Relaxed structures from a DFT study of a neutral N atom on Si's site in H-covered Si(001)-2×1, strained by −3.0% in its plane

They can include metastable forms, forms that only their symmetry keeps from distorting, and reference structures, such as a clean host or a free molecule. Many lattices were held, and may come from another functional. Learned potentials proposed many of the starting structures, and made any amorphous part.

A slab (48 H, 1 N and 223 Si atoms, net moment 1 μB), relaxed in r2SCAN+rVV10 with the first 64 atoms held:
272
Lattice="14.9135 0 0 0 14.9135 0 0 0 32.5" pbc="T T F"
H 1.111 1.864 6
H 2.618 1.864 6
H 4.839 1.864 6
H 6.346 1.864 6
H 8.568 1.864 6
H 10.074 1.864 6
H 12.296 1.864 6
H 13.803 1.864 6
H 1.111 5.593 6
H 2.618 5.593 6
H 4.839 5.593 6
H 6.346 5.593 6
H 8.568 5.593 6
H 10.074 5.593 6
H 12.296 5.593 6
H 13.803 5.593 6
H 1.111 9.321 6
H 2.618 9.321 6
H 4.839 9.321 6
H 6.346 9.321 6
H 8.568 9.321 6
H 10.074 9.321 6
H 12.296 9.321 6
H 13.803 9.321 6
H 1.111 13.049 6
H 2.618 13.049 6
H 4.839 13.049 6
H 6.346 13.049 6
H 8.568 13.049 6
H 10.074 13.049 6
H 12.296 13.049 6
H 13.803 13.049 6
Si 0 1.864 6.993
Si 3.728 1.864 6.993
Si 7.457 1.864 6.993
Si 11.185 1.864 6.993
Si 0 5.593 6.993
Si 3.728 5.593 6.993
Si 7.457 5.593 6.993
Si 11.185 5.593 6.993
Si 0 9.321 6.993
Si 3.728 9.321 6.993
Si 7.457 9.321 6.993
Si 11.185 9.321 6.993
Si 0 13.049 6.993
Si 3.728 13.049 6.993
Si 7.457 13.049 6.993
Si 11.185 13.049 6.993
Si 0 0 8.38
Si 3.728 0 8.38
Si 7.457 0 8.38
Si 11.185 0 8.38
Si 0 3.728 8.38
Si 3.728 3.728 8.38
Si 7.457 3.728 8.38
Si 11.185 3.728 8.38
Si 0 7.457 8.38
Si 3.728 7.457 8.38
Si 7.457 7.457 8.38
Si 11.185 7.457 8.38
Si 0 11.185 8.38
Si 3.728 11.185 8.38
Si 7.457 11.185 8.38
Si 11.185 11.185 8.38
Si 1.865 0 9.757
Si 5.595 0 9.766
Si 9.319 0 9.759
Si 13.048 0 9.763
Si 1.865 3.728 9.755
Si 13.049 3.727 9.761
Si 5.61 3.76 9.789
Si 9.304 3.761 9.783
Si 1.864 7.457 9.753
Si 5.588 7.457 9.763
Si 9.325 7.456 9.757
Si 13.049 7.456 9.76
Si 1.865 11.186 9.755
Si 5.609 11.155 9.788
Si 9.303 11.152 9.784
Si 13.049 11.186 9.761
Si 1.866 1.865 11.135
Si 5.597 1.875 11.144
Si 9.319 1.875 11.131
Si 13.047 1.865 11.147
Si 1.867 5.594 11.131
Si 13.047 5.593 11.142
Si 1.866 9.32 11.131
Si 13.046 9.32 11.142
Si 1.867 13.049 11.135
Si 5.597 13.038 11.144
Si 9.319 13.038 11.131
Si 13.048 13.049 11.147
Si 5.643 5.641 11.205
Si 9.268 5.642 11.195
Si 5.641 9.274 11.203
Si 9.267 9.27 11.195
Si 0.007 1.864 12.52
Si 3.725 1.868 12.521
Si 7.465 1.922 12.521
Si 11.175 1.868 12.522
Si 0.007 5.593 12.516
Si 3.728 5.596 12.511
Si 11.172 5.596 12.51
Si 0.006 9.32 12.516
Si 3.728 9.318 12.51
Si 11.171 9.317 12.51
Si 0.008 13.049 12.52
Si 3.726 13.047 12.521
Si 7.465 12.991 12.521
Si 11.175 13.046 12.522
Si 7.461 5.864 12.69
Si 7.458 9.05 12.688
Si 0.011 -0.001 13.903
Si 3.717 0 13.901
Si 7.469 0 13.887
Si 11.17 0 13.901
Si 0.012 3.729 13.9
Si 3.724 3.734 13.901
Si 11.165 3.735 13.902
Si 7.468 3.838 13.902
Si 0.013 7.457 13.898
Si 3.832 7.457 13.887
N 7.46 7.456 13.883
Si 11.065 7.456 13.888
Si 7.468 11.075 13.902
Si 0.012 11.184 13.9
Si 3.724 11.18 13.901
Si 11.165 11.179 13.901
Si 5.876 7.457 15.067
Si 9.043 7.454 15.112
Si 12.994 7.456 15.243
Si 1.865 0 15.307
Si 5.598 0 15.255
Si 9.314 -0.001 15.303
Si 13.046 0 15.261
Si 1.868 3.73 15.302
Si 5.6 3.73 15.265
Si 9.312 3.732 15.311
Si 13.045 3.73 15.257
Si 1.923 7.458 15.287
Si 1.868 11.184 15.302
Si 5.6 11.182 15.265
Si 9.311 11.181 15.31
Si 13.045 11.183 15.257
Si 5.599 1.862 16.634
Si 13.047 1.866 16.634
Si 5.655 5.65 16.553
Si 9.261 5.649 16.618
Si 13.04 5.6 16.623
Si 5.654 9.264 16.554
Si 9.259 9.263 16.616
Si 13.04 9.313 16.623
Si 13.047 13.047 16.634
Si 5.599 13.051 16.633
Si 1.866 1.866 16.696
Si 9.314 1.863 16.696
Si 1.874 5.601 16.684
Si 1.873 9.314 16.685
Si 1.866 13.048 16.696
Si 9.314 13.049 16.696
Si 3.765 1.865 18.045
Si 11.211 1.865 18.045
Si 14.881 1.866 18.047
Si 3.802 5.629 17.988
Si 7.424 5.589 18.044
Si 11.175 5.626 17.991
Si 14.882 5.602 18.033
Si 3.801 9.286 17.989
Si 7.423 9.325 18.043
Si 11.174 9.287 17.989
Si 14.882 9.312 18.034
Si 3.766 13.049 18.045
Si 11.211 13.047 18.045
Si 14.881 13.048 18.047
Si 7.424 1.863 18.056
Si 7.424 13.051 18.056
Si 3.779 0 19.432
Si 7.41 0 19.442
Si 11.228 -0.001 19.43
Si 14.868 0 19.432
Si 7.411 3.73 19.435
Si 14.87 3.738 19.421
Si 3.802 3.755 19.392
Si 11.21 3.754 19.394
Si 3.786 7.457 19.418
Si 7.409 7.457 19.427
Si 11.221 7.457 19.416
Si 14.868 7.457 19.429
Si 3.8 11.159 19.393
Si 7.41 11.184 19.434
Si 11.208 11.158 19.394
Si 14.869 11.176 19.421
Si 1.869 -0.001 20.723
Si 9.324 0 20.733
Si 1.884 3.744 20.695
Si 9.324 3.733 20.725
Si 1.873 7.456 20.715
Si 9.319 7.457 20.725
Si 1.883 11.17 20.696
Si 9.323 11.181 20.725
Si 5.592 0 20.911
Si 13.046 0 20.899
Si 5.592 3.733 20.901
Si 13.036 3.743 20.874
Si 5.594 7.457 20.903
Si 13.042 7.457 20.89
Si 5.591 11.18 20.901
Si 13.035 11.17 20.873
Si 1.877 1.878 22.059
Si 9.326 1.869 22.081
Si 1.874 5.593 22.071
Si 9.322 5.594 22.083
Si 1.874 9.32 22.071
Si 9.322 9.32 22.083
Si 1.876 13.035 22.06
Si 9.325 13.045 22.081
Si 5.593 1.869 22.32
Si 13.044 1.876 22.298
Si 5.596 5.594 22.322
Si 13.046 5.593 22.308
Si 5.595 9.32 22.322
Si 13.046 9.32 22.308
Si 5.593 13.045 22.32
Si 13.043 13.036 22.297
Si 0.096 1.876 23.56
Si 3.633 1.868 23.588
Si 7.554 1.868 23.592
Si 11.097 1.868 23.59
Si 0.096 5.591 23.574
Si 3.636 5.592 23.592
Si 7.554 5.593 23.596
Si 11.095 5.593 23.592
Si 0.096 9.321 23.574
Si 3.635 9.321 23.592
Si 7.554 9.321 23.596
Si 11.094 9.321 23.592
Si 0.095 13.036 23.561
Si 3.633 13.044 23.588
Si 7.554 13.046 23.592
Si 11.097 13.045 23.59
Si 0.657 -0.001 24.816
Si 3.049 -0.001 24.84
Si 10.525 0 24.848
Si 0.664 3.728 24.843
Si 0.665 7.456 24.839
Si 0.665 11.184 24.843
Si 8.132 0 24.85
Si 3.055 3.729 24.854
Si 8.131 3.729 24.859
Si 10.523 3.729 24.857
Si 3.056 7.456 24.852
Si 8.13 7.457 24.86
Si 10.522 7.457 24.856
Si 3.056 11.184 24.855
Si 8.13 11.185 24.859
Si 10.522 11.184 24.857
H 0.067 -0.001 26.186
H 3.615 0 26.22
H 7.556 0 26.227
H 11.103 0 26.224
H 0.075 3.726 26.213
H 3.632 3.728 26.23
H 7.551 3.728 26.234
H 11.105 3.731 26.23
H 0.078 7.457 26.21
H 3.629 7.457 26.23
H 7.551 7.456 26.235
H 11.104 7.458 26.23
H 0.075 11.186 26.213
H 3.632 11.185 26.231
H 7.551 11.186 26.234
H 11.104 11.183 26.231

A slab (48 H, 1 N and 223 Si atoms, net moment 1 μB), relaxed in r2SCAN+rVV10 with the first 64 atoms held:
272
Lattice="14.9135 0 0 0 14.9135 0 0 0 32.5" pbc="T T F"
H 1.111 1.864 6
H 2.618 1.864 6
H 4.839 1.864 6
H 6.346 1.864 6
H 8.568 1.864 6
H 10.074 1.864 6
H 12.296 1.864 6
H 13.803 1.864 6
H 1.111 5.593 6
H 2.618 5.593 6
H 4.839 5.593 6
H 6.346 5.593 6
H 8.568 5.593 6
H 10.074 5.593 6
H 12.296 5.593 6
H 13.803 5.593 6
H 1.111 9.321 6
H 2.618 9.321 6
H 4.839 9.321 6
H 6.346 9.321 6
H 8.568 9.321 6
H 10.074 9.321 6
H 12.296 9.321 6
H 13.803 9.321 6
H 1.111 13.049 6
H 2.618 13.049 6
H 4.839 13.049 6
H 6.346 13.049 6
H 8.568 13.049 6
H 10.074 13.049 6
H 12.296 13.049 6
H 13.803 13.049 6
Si 0 1.864 6.993
Si 3.728 1.864 6.993
Si 7.457 1.864 6.993
Si 11.185 1.864 6.993
Si 0 5.593 6.993
Si 3.728 5.593 6.993
Si 7.457 5.593 6.993
Si 11.185 5.593 6.993
Si 0 9.321 6.993
Si 3.728 9.321 6.993
Si 7.457 9.321 6.993
Si 11.185 9.321 6.993
Si 0 13.049 6.993
Si 3.728 13.049 6.993
Si 7.457 13.049 6.993
Si 11.185 13.049 6.993
Si 0 0 8.38
Si 3.728 0 8.38
Si 7.457 0 8.38
Si 11.185 0 8.38
Si 0 3.728 8.38
Si 3.728 3.728 8.38
Si 7.457 3.728 8.38
Si 11.185 3.728 8.38
Si 0 7.457 8.38
Si 3.728 7.457 8.38
Si 7.457 7.457 8.38
Si 11.185 7.457 8.38
Si 0 11.185 8.38
Si 3.728 11.185 8.38
Si 7.457 11.185 8.38
Si 11.185 11.185 8.38
Si 1.868 0 9.758
Si 5.601 0.001 9.772
Si 9.322 0 9.762
Si 13.051 0 9.766
Si 1.865 3.725 9.754
Si 5.602 3.735 9.769
Si 13.05 3.73 9.766
Si 9.303 3.773 9.796
Si 1.864 7.457 9.755
Si 5.584 7.457 9.753
Si 9.328 7.457 9.754
Si 13.049 7.457 9.763
Si 9.303 11.141 9.796
Si 1.865 11.189 9.754
Si 5.602 11.179 9.769
Si 13.05 11.183 9.766
Si 1.884 1.864 11.138
Si 9.337 1.878 11.135
Si 1.854 5.589 11.129
Si 1.854 9.324 11.129
Si 1.884 13.05 11.138
Si 9.338 13.035 11.135
Si 5.618 1.873 11.153
Si 13.065 1.866 11.151
Si 5.599 5.608 11.152
Si 13.038 5.596 11.152
Si 9.258 5.663 11.217
Si 5.599 9.307 11.152
Si 9.258 9.25 11.217
Si 13.038 9.317 11.152
Si 5.618 13.041 11.153
Si 13.065 13.048 11.151
Si 0.028 1.864 12.526
Si 3.746 1.867 12.525
Si 7.493 1.939 12.533
Si 11.196 1.869 12.529
Si 0.005 5.592 12.523
Si 3.716 5.594 12.505
Si 11.17 5.603 12.535
Si 0.005 9.321 12.523
Si 3.716 9.321 12.505
Si 11.17 9.31 12.535
Si 0.028 13.049 12.526
Si 3.746 13.047 12.525
Si 7.493 12.975 12.532
Si 11.197 13.045 12.529
Si 7.374 5.893 12.643
Si 7.374 9.021 12.643
N 7.108 7.457 13.543
Si 0.044 -0.001 13.91
Si 3.751 0 13.907
Si 7.506 0 13.891
Si 11.205 0 13.909
Si 0.039 3.729 13.908
Si 3.751 3.736 13.902
Si 11.199 3.734 13.914
Si 7.496 3.876 13.909
Si 0.055 7.456 13.906
Si 3.799 7.457 13.882
Si 11.175 7.457 13.928
Si 7.496 11.037 13.909
Si 0.04 11.184 13.909
Si 3.751 11.178 13.902
Si 11.199 11.179 13.914
Si 5.895 7.457 14.925
Si 1.901 0 15.314
Si 5.637 0 15.258
Si 9.353 0 15.313
Si 13.084 0 15.272
Si 1.901 3.731 15.309
Si 5.633 3.728 15.265
Si 9.351 3.749 15.321
Si 13.081 3.729 15.273
Si 1.938 7.457 15.3
Si 13.083 7.456 15.277
Si 1.902 11.182 15.309
Si 5.633 11.185 15.265
Si 9.351 11.164 15.321
Si 13.082 11.184 15.273
Si 9.402 7.456 15.423
Si 5.75 5.676 16.504
Si 5.749 9.238 16.504
Si 5.646 1.862 16.637
Si 13.092 1.864 16.649
Si 13.092 13.049 16.649
Si 5.646 13.051 16.637
Si 1.909 1.867 16.704
Si 9.36 1.87 16.7
Si 1.937 5.599 16.696
Si 9.409 5.58 16.749
Si 13.115 5.592 16.65
Si 1.937 9.314 16.696
Si 9.408 9.333 16.749
Si 13.115 9.32 16.65
Si 1.909 13.046 16.704
Si 9.36 13.043 16.699
Si 3.815 1.866 18.048
Si 3.894 5.644 17.963
Si 7.488 5.593 18.048
Si 3.894 9.269 17.964
Si 7.488 9.32 18.048
Si 3.815 13.047 18.048
Si 0.017 1.867 18.061
Si 7.475 1.866 18.06
Si 11.259 1.868 18.061
Si 0.044 5.595 18.059
Si 11.307 5.586 18.091
Si 0.043 9.318 18.059
Si 11.306 9.327 18.091
Si 0.017 13.047 18.062
Si 7.474 13.048 18.06
Si 11.259 13.045 18.061
Si 0.009 0 19.446
Si 3.836 0 19.436
Si 7.469 0 19.445
Si 11.282 0 19.445
Si 0.021 3.732 19.447
Si 7.47 3.733 19.439
Si 3.874 3.768 19.38
Si 0.019 7.457 19.449
Si 3.858 7.456 19.416
Si 7.48 7.457 19.437
Si 3.874 11.144 19.38
Si 0.02 11.182 19.446
Si 7.47 11.18 19.439
Si 11.305 3.719 19.464
Si 11.305 7.457 19.464
Si 11.304 11.193 19.464
Si 1.928 -0.001 20.732
Si 9.377 0 20.746
Si 1.961 3.748 20.7
Si 9.382 3.732 20.741
Si 1.945 7.456 20.722
Si 9.385 7.457 20.747
Si 1.96 11.164 20.699
Si 9.382 11.181 20.741
Si 5.651 0 20.912
Si 13.105 0 20.919
Si 5.654 3.733 20.905
Si 13.123 3.724 20.932
Si 5.663 7.456 20.907
Si 13.122 7.456 20.934
Si 5.654 11.18 20.905
Si 13.123 11.189 20.932
Si 1.948 1.88 22.066
Si 9.382 1.867 22.098
Si 1.939 5.594 22.082
Si 9.385 5.593 22.102
Si 1.939 9.319 22.082
Si 9.384 9.321 22.102
Si 1.947 13.033 22.066
Si 9.381 13.046 22.098
Si 5.657 1.868 22.321
Si 13.116 1.86 22.342
Si 5.66 5.594 22.326
Si 13.116 5.59 22.347
Si 5.659 9.319 22.326
Si 13.116 9.323 22.347
Si 5.657 13.045 22.321
Si 13.115 13.053 22.342
Si 0.177 1.87 23.585
Si 3.705 1.867 23.593
Si 7.609 1.867 23.604
Si 11.152 1.865 23.613
Si 0.171 5.592 23.601
Si 3.704 5.593 23.599
Si 7.612 5.592 23.609
Si 11.154 5.592 23.617
Si 0.171 9.32 23.601
Si 3.704 9.32 23.599
Si 7.611 9.32 23.609
Si 11.153 9.321 23.617
Si 0.177 13.042 23.585
Si 3.704 13.045 23.593
Si 7.609 13.046 23.604
Si 11.152 13.049 23.612
Si 0.753 -0.001 24.841
Si 3.14 -0.001 24.852
Si 8.176 0 24.867
Si 10.567 0 24.872
Si 0.744 3.726 24.862
Si 3.135 3.728 24.863
Si 8.181 3.728 24.873
Si 10.574 3.727 24.877
Si 0.746 7.456 24.865
Si 3.136 7.456 24.865
Si 8.181 7.456 24.874
Si 10.573 7.457 24.879
Si 0.744 11.186 24.862
Si 3.134 11.185 24.863
Si 8.181 11.185 24.873
Si 10.573 11.186 24.877
H 0.162 -0.001 26.211
H 3.72 -0.001 26.226
H 7.594 0 26.241
H 11.143 0 26.248
H 0.159 3.722 26.234
H 3.719 3.726 26.235
H 7.598 3.727 26.246
H 0.162 7.456 26.238
H 3.72 7.457 26.238
H 7.599 7.456 26.247
H 0.159 11.19 26.234
H 3.718 11.187 26.235
H 7.598 11.186 26.246
H 11.15 3.725 26.253
H 11.15 7.457 26.254
H 11.15 11.188 26.253

A slab (47 H, 1 N and 223 Si atoms), relaxed in r2SCAN+rVV10 with the first 64 atoms held:
271
Lattice="14.9135 0 0 0 14.9135 0 0 0 32.5" pbc="T T F"
H 1.111 1.864 6
H 2.618 1.864 6
H 4.839 1.864 6
H 6.346 1.864 6
H 8.568 1.864 6
H 10.074 1.864 6
H 12.296 1.864 6
H 13.803 1.864 6
H 1.111 5.593 6
H 2.618 5.593 6
H 4.839 5.593 6
H 6.346 5.593 6
H 8.568 5.593 6
H 10.074 5.593 6
H 12.296 5.593 6
H 13.803 5.593 6
H 1.111 9.321 6
H 2.618 9.321 6
H 4.839 9.321 6
H 6.346 9.321 6
H 8.568 9.321 6
H 10.074 9.321 6
H 12.296 9.321 6
H 13.803 9.321 6
H 1.111 13.049 6
H 2.618 13.049 6
H 4.839 13.049 6
H 6.346 13.049 6
H 8.568 13.049 6
H 10.074 13.049 6
H 12.296 13.049 6
H 13.803 13.049 6
Si 0 1.864 6.993
Si 3.728 1.864 6.993
Si 7.457 1.864 6.993
Si 11.185 1.864 6.993
Si 0 5.593 6.993
Si 3.728 5.593 6.993
Si 7.457 5.593 6.993
Si 11.185 5.593 6.993
Si 0 9.321 6.993
Si 3.728 9.321 6.993
Si 7.457 9.321 6.993
Si 11.185 9.321 6.993
Si 0 13.049 6.993
Si 3.728 13.049 6.993
Si 7.457 13.049 6.993
Si 11.185 13.049 6.993
Si 0 0 8.38
Si 3.728 0 8.38
Si 7.457 0 8.38
Si 11.185 0 8.38
Si 0 3.728 8.38
Si 3.728 3.728 8.38
Si 7.457 3.728 8.38
Si 11.185 3.728 8.38
Si 0 7.457 8.38
Si 3.728 7.457 8.38
Si 7.457 7.457 8.38
Si 11.185 7.457 8.38
Si 0 11.185 8.38
Si 3.728 11.185 8.38
Si 7.457 11.185 8.38
Si 11.185 11.185 8.38
Si 1.865 0 9.76
Si 5.591 0 9.768
Si 9.322 0 9.762
Si 13.049 0 9.768
Si 1.864 3.729 9.761
Si 5.592 3.728 9.77
Si 9.321 3.728 9.763
Si 13.05 3.727 9.77
Si 1.865 7.457 9.762
Si 5.591 7.457 9.769
Si 9.322 7.457 9.763
Si 13.049 7.457 9.77
Si 1.864 11.185 9.761
Si 5.592 11.186 9.77
Si 9.321 11.185 9.763
Si 13.05 11.187 9.77
Si 1.865 1.865 11.142
Si 9.321 1.863 11.146
Si 1.864 5.592 11.145
Si 9.321 5.592 11.146
Si 1.864 9.322 11.145
Si 9.321 9.321 11.146
Si 1.865 13.05 11.142
Si 9.321 13.05 11.146
Si 5.59 1.863 11.159
Si 13.05 1.861 11.159
Si 5.591 5.592 11.159
Si 13.05 5.592 11.159
Si 5.59 9.322 11.159
Si 13.049 9.322 11.159
Si 5.59 13.051 11.159
Si 13.051 13.052 11.16
Si 0.011 1.859 12.538
Si 3.717 1.863 12.539
Si 7.462 1.861 12.538
Si 11.178 1.862 12.539
Si 0.008 5.591 12.539
Si 3.719 5.592 12.541
Si 7.463 5.592 12.538
Si 11.178 5.592 12.54
Si 0.008 9.322 12.54
Si 3.719 9.322 12.541
Si 7.462 9.322 12.538
Si 11.178 9.322 12.54
Si 0.011 13.054 12.538
Si 3.717 13.051 12.539
Si 7.462 13.052 12.538
Si 11.178 13.052 12.539
Si 0.022 0 13.933
Si 3.705 0 13.929
Si 7.465 0 13.929
Si 11.174 0 13.93
Si 0.013 3.723 13.923
Si 3.712 3.726 13.926
Si 7.465 3.726 13.924
Si 11.173 3.726 13.925
Si 0.013 7.457 13.926
Si 3.71 7.457 13.927
Si 7.466 7.457 13.924
Si 11.174 7.457 13.926
Si 0.013 11.19 13.923
Si 3.712 11.188 13.926
Si 7.464 11.188 13.924
Si 11.173 11.188 13.925
Si 5.581 0 15.287
Si 9.319 0 15.339
Si 13.056 0 15.287
Si 1.861 3.721 15.339
Si 5.588 3.725 15.289
Si 9.318 3.723 15.332
Si 13.051 3.722 15.287
Si 1.861 7.457 15.343
Si 5.588 7.457 15.287
Si 9.32 7.457 15.332
Si 13.051 7.457 15.289
Si 1.861 11.193 15.339
Si 5.588 11.189 15.289
Si 9.318 11.191 15.332
Si 13.051 11.193 15.287
Si 1.867 0 15.361
Si 5.582 1.86 16.668
Si 9.319 1.864 16.737
Si 13.056 1.858 16.67
Si 1.86 5.585 16.732
Si 5.587 5.591 16.662
Si 9.32 5.588 16.723
Si 13.057 5.588 16.66
Si 1.86 9.329 16.732
Si 5.587 9.323 16.663
Si 9.321 9.326 16.723
Si 13.056 9.327 16.661
Si 9.319 13.05 16.737
Si 5.582 13.054 16.668
Si 13.056 13.056 16.67
Si 1.868 1.871 16.758
Si 1.868 13.043 16.758
Si 3.77 1.874 18.116
Si 7.413 1.855 18.083
Si 11.223 1.851 18.085
Si 14.876 1.869 18.107
Si 3.757 5.584 18.084
Si 7.422 5.588 18.074
Si 11.223 5.583 18.069
Si 14.88 5.589 18.092
Si 3.757 9.329 18.084
Si 7.422 9.326 18.074
Si 11.223 9.331 18.069
Si 14.88 9.326 18.092
Si 3.77 13.04 18.116
Si 14.876 13.045 18.106
Si 7.413 13.059 18.083
Si 11.223 13.062 18.085
Si 7.407 7.457 19.45
Si 11.247 7.457 19.435
Si 3.78 0 19.496
Si 7.407 0 19.485
Si 11.222 0 19.496
Si 14.86 0.001 19.491
Si 3.794 3.746 19.508
Si 7.394 3.722 19.46
Si 11.253 3.719 19.458
Si 14.86 3.737 19.498
Si 3.756 7.457 19.451
Si 14.87 7.457 19.473
Si 3.794 11.168 19.509
Si 7.393 11.192 19.459
Si 11.252 11.195 19.458
Si 14.859 11.178 19.497
Si 9.323 3.677 20.712
Si 9.339 7.457 20.712
Si 9.322 11.236 20.712
Si 1.861 0 20.784
Si 9.308 -0.001 20.803
Si 1.867 3.733 20.784
Si 1.863 7.457 20.775
Si 1.866 11.181 20.784
Si 5.573 7.457 20.907
Si 13.044 7.458 20.933
Si 5.601 0 20.973
Si 13.041 0.001 20.971
Si 13.037 3.744 20.978
Si 5.622 3.763 20.994
Si 5.622 11.152 20.994
Si 13.037 11.171 20.977
Si 9.327 5.551 22.011
Si 9.327 9.362 22.011
Si 1.86 1.866 22.139
Si 9.31 1.875 22.146
Si 1.866 5.598 22.14
Si 1.866 9.316 22.139
Si 1.86 13.048 22.139
Si 9.309 13.037 22.146
Si 5.599 1.879 22.385
Si 13.037 1.871 22.389
Si 13.019 5.628 22.387
Si 5.633 5.666 22.401
Si 5.632 9.249 22.401
Si 13.02 9.287 22.387
Si 5.599 13.035 22.384
Si 13.037 13.044 22.388
Si 3.633 1.868 23.647
Si 0.083 5.602 23.646
Si 3.645 5.608 23.649
Si 11.012 5.617 23.608
Si 7.664 5.87 23.59
Si 7.664 9.042 23.59
Si 0.084 9.312 23.646
Si 3.645 9.307 23.649
Si 11.013 9.298 23.608
Si 3.633 13.047 23.647
Si 0.09 1.867 23.654
Si 11.076 1.88 23.665
Si 7.547 1.95 23.672
Si 0.09 13.047 23.654
Si 7.547 12.962 23.672
Si 11.075 13.034 23.664
N 8.207 7.456 24.223
Si 9.97 7.457 24.64
Si 0.669 0 24.916
Si 3.062 0 24.91
Si 8.107 0 24.904
Si 10.5 0 24.911
Si 0.669 3.738 24.907
Si 3.063 3.738 24.905
Si 10.495 3.767 24.904
Si 8.11 3.919 24.9
Si 0.66 7.457 24.922
Si 3.048 7.457 24.923
Si 8.11 10.994 24.9
Si 10.495 11.148 24.904
Si 0.669 11.177 24.907
Si 3.064 11.177 24.905
H 10.088 7.457 26.124
H 0.093 0 26.292
H 3.643 0 26.284
H 7.543 0 26.285
H 11.071 0 26.289
H 0.097 3.741 26.285
H 3.638 3.735 26.281
H 11.089 3.812 26.271
H 7.538 3.878 26.278
H 0.071 7.457 26.292
H 3.632 7.457 26.296
H 7.537 11.034 26.278
H 11.089 11.102 26.272
H 0.097 11.173 26.285
H 3.639 11.179 26.281
